* Mn$_{2}$P$_{2}$S$_{3}$Se$_{3}$ (R3), +1% biaxial strain in the (0001) plane: r²SCAN+rVV10 a 6.260 angstrom, lattice parameter c 19.59 angstrom, density 3.783 g/cc, average distance from each atom to its closest neighbor 2.216 angstrom, distance from manganese to the closest atom in its first coordination shell 2.623 angstrom, longest Mn bond length in the first coordination shell 2.726 angstrom